Sc5In4Ga (P4/mmm), (110) surface, 9.0 Å film by HSEsol => calculated band gap 0.0 eV
Ca3Zn2Si4 (C2/m, monoclinic) by DFT-r2SCAN => calculated band gap 0.0 eV
TiCoAl (Cmcm), (010) surface, 10.4 Å film by HSE12 => calculated band gap 0.0 eV
Sr2MgBi2(1 1 0) surface (Cmc21, orthorhombic), 4.7 Å thin film by HISS => calculated band gap 1.5 eV
Cd4HgS4Te(0 1 0) surface (Cm, monoclinic), 8.4 Å thin film by DFT-HSE06 => calculated band gap 2.3 eV
Nb10Mo(0 0 1) surface (C2/m, monoclinic), 6.2 Å thin film by DFT-HSE06 => calculated band gap 0.0 eV
Ti2CO, (110) film, about 8 Å thick, with V for the outermost Ti by HISS => calculated band gap 0.0 eV
Tl3AgAl2F10 (Pmm2, orthorhombic) by rev-vdW-DF2 => calculated band gap 3.4 eV
Zr2AuAg (I4/mmm), (100) surface, 4.2 Å film by DFT-HSE06 => calculated band gap 0.0 eV
Sr2PtZn(0 1 0) surface (P21/m, monoclinic), 8.8 Å thin film by DFT-PBEsol => calculated band gap 0.0 eV
Nb2In5, thin (100)-oriented layer, around 10 Å in thickness by DFT-HSE06 => calculated band gap 0.0 eV
SnZnSe2 (Pmn21, orthorhombic) by LDA+SOC => calculated band gap 0.0 eV